DFT results

- 4H-SnS2, 2D sheet, 2-layer: HSEsol ionization energy 7.3 eV; vs experiment: SnS2 (P-3m1): ionisation energy = 6.44 eV (single crystal, 300 K, slight surface contamination, possible band bending, XPS)
- Fe (Fm-3m), (111) slab, 5.9 Å thick: DFT-PBEsol (remark: doubtful) avg. NN distance r_NN 2.354 Å, distance between the top and bottom atomic planes of the slab 3.801 Å, minimum atomic pair distance r_min 2.354 Å
- hcp Ag (P6_3/mmc), (0001) slab, 9.5 Å thick: DFT (LDA) (remark: doubtful: the k-mesh, or the interpolation on it, may be too coarse) work function φ 4.9 eV; vs experiment: Ag (fcc, Fm-3m): work function = 4.31 eV (thermal work function)
- RbLaS2 (R-3m), neutral La-on-Rb antisite, under -2% of biaxial strain in the (0001) plane, 28-atom cell: PBE+D4 maximum local spin moment 0.000 Bohr magnetons
- MoTaS4 (P-6m2): vdW-DF-C09 (remark: doubtful) D(E) averaged from about 0.4 eV below to about 0.4 eV above E_F 0.335 states/eV per atom
- ordered Sn0.25Si0.25Ge0.5 (Pm), neutral tin vacancy (site 1 of 3), relative to the pure elements, supercell of 24 atoms: DFT-PBE formation enthalpy 2.0 eV
- AlGaO3 (R3c), (11-20) slab, 4.9 Å thick: HSE06@PBE ionization energy 8.1 eV
- GaAuGeTe4 (I-4), neutral tellurium-on-gold antisite, relative to the pure elements, supercell of 35 atoms: DFT (LDA) (remark: doubtful: it includes the strain energy of another functional's geometry) formation enthalpy 1.3 eV